MgHg2Te3 in Cmc21; r²SCAN+rVV10 and r²SCAN; C11: 57.5 GPa; C12: 35.3 GPa; C13: 28.0 GPa; C22: 58.0 GPa; C23: 28.6 GPa; C33: 71.6 GPa
K2SrP2O6 in C2/m; DFT (r2SCAN); r.m.s. amplitude of vibration of phosphorus parallel to the a axis at 298 K: 0.081 Å; square root of the b-axis mean-square displacement of P at 298 K: 0.087 Å; rms vibrational amplitude of phosphorus in the c direction at 298 K: 0.078 Å; r.m.s. amplitude of vibration of oxygen parallel to the a axis at 298 K: 0.120 Å; square root of the b-axis mean-square displacement of O at 298 K: 0.129 Å; rms vibrational amplitude of oxygen in the c direction at 298 K: 0.123 Å
olivine-type Mg2SiSe4; DFT (r2SCAN); Fröhlich-model mass m* of valence-band holes: 0.87 mₑ; Frohlich mass (electron): 0.50 mₑ
CuCrZrS4 in Cm, at a temperature of 300 K; DFT (r2SCAN); frequency below which phonons contribute 50% of κL in 100 nm grains: 51 cm⁻¹; frequency below which phonons contribute 90% of κL in 100 nm grains: 156 cm⁻¹
MgNiGe in Pnma; DFT (r2SCAN); αV/3 at 1000 K: 15.4 ppm/°C
AgScSe2 in P212121; DFT (r2SCAN); vibrational free energy F_vib at T = 50 K: 23 meV per atom; vibrational free energy F_vib at T = 100 K: 17 meV per atom; vibrational free energy F_vib at T = 200 K: -9 meV per atom; vibrational free energy F_vib at T = 298 K: -46 meV per atom; vibrational free energy F_vib at T = 600 K: -204 meV per atom; vibrational free energy F_vib at T = 1000 K: -473 meV per atom
SrAg2MnV2O8 in C2/c; r²SCAN+U and HSE06; maximum polar LO phonon wavenumber: 923 cm⁻¹
SrS3 in P-421m, holes; r²SCAN+SOC; Seebeck coefficient α for a doping density of 1e+18/cm³ at 600 K: 795 μV K⁻¹; Seebeck coefficient α for a doping density of 1e+19/cm³ at 600 K: 596 μV K⁻¹; Seebeck coefficient α for a doping density of 1e+20/cm³ at 600 K: 399 μV K⁻¹; Seebeck coefficient α for a doping density of 1e+21/cm³ at 600 K: 207 μV K⁻¹